{"formula": "CuCoB2O5", "sg": "C2/c", "xc": "r²SCAN+U", "heat of formation [eV per atom]": -1.95}